Computed values

compound  system  method  remark  (+6/+5) charge transition level above the a-In2O3 VBM [eV]
O vacancy with extra NH, near the a-HfO2/a-In2O3 interface  0.0 Å into the amorphous HfO2 from interface 1  r²SCAN  one site in one model; one charge is only metastable; the glass itself may hold the carrier; the passivant doesn't stay bonded at the defect; the defect moves or rebonds away from this site; includes a wider rearrangement of the stack; its depth differs with its charge; the same calculation in HSE06 missed its lab check  -0.19